Q: What does ωB97X-D3(BJ) give for gaseous PH2(NCO)⁻ (doublet, in loosely held pieces, anion of: (isocyanato)phosphine)?
A: The shortest P–H interatomic distance is 1.416 Å and the phosphorus–nitrogen distance is 2.603 Å.

Q: What does ωB97X-D3(BJ) give for gaseous PH2(NEtMe) (name: (ethylmethylamino)phosphine)?
A: The minimum P–H distance between central atom and ligand is 1.421 Å, the maximum centre-to-ligand P–H distance is 1.434 Å, the phosphorus–nitrogen distance is 1.696 Å, the θ(H–P–H) is 93 °, the θ_min(H–P–N) is 99 ° and the maximum H-P-N angle is 103 °.

Task: estimate the PBE0-D3(BJ) result for gaseous PH2(NEt2).
Answer: shortest P-H distance, centre to ligand 1.419 Å, largest P-H separation between central P and a ligand H 1.435 Å, d_P-N (central atom-ligand bond) 1.700 Å, IAO charge on the central P 0.34 e and net atomic charge of the central phosphorus atom by Bader partitioning 1.74 e

Task: estimate the ωB97X-D3(BJ) result for gaseous PH2(NHMe) (name: (methylamino)phosphine).
Answer: minimum P–H distance between central atom and ligand 1.418 Å, maximum centre-to-ligand P–H distance 1.429 Å, phosphorus–nitrogen distance 1.696 Å, θ(H–P–H) 93 °, θ_min(H–P–N) 99 ° and maximum H-P-N angle 102 °